Simulation summary

compound & system & theory & remark & quadrupole coupling C_Q of ²H [MHz] & field-gradient asymmetry η \\
\hline
InGaZnO$_{4}$ in the amorphous state & H atom (of a hydroxyl; nearest O at 1.009 and 1.59 Å; its O has Ga at 1.95 Å (which has 5 O), Zn at 2.03 Å (5 O), In at 2.26 Å (5 O)) at an O vacancy holding two H (charge +2; as one H on metal and a hydroxyl; the missing O was bonded to 2 In, 1 Ga and 1 Zn; nearest metals Ga at 2.0 Å, In at 2.2 Å, Zn at 2.5 Å, In at 2.5 Å and Zn at 3.2 Å) & HSE06 on r2SCAN geometries & such values missed their lab check, which had only other elements; a learned potential made the glass & 0.171 & 0.02 \\